{"formula": "α-cristobalite SiO2(101) with a single-silanol density of 4.9 nm⁻²", "case": "band of the Si-O stretch of O bonded to Hf and Si (mixed with the Hf-O stretch of O bonded to Hf and Si; one mode per cell) at the reacting site after the step O-HfCl3* + H → O-HfCl2* + HCl (earlier: HfCl4 binds at O-H and loses Cl as HCl), 1.6 nm² supercell", "xc": "r2SCAN+rVV10", "remark": "such values missed their lab check in r2SCAN+rVV10; the product may have lower forms", "ω_harm [cm⁻¹]": 1040, "harmonic wavenumber after deuteration (H → D) [cm⁻¹]": 1044}